Computed values

Calculations on F6IrY [R-3, rhombohedral] with mBEEF (remark: doubtful) yield a hole effective mass (harmonic mean over directions) of 4.811 m₀.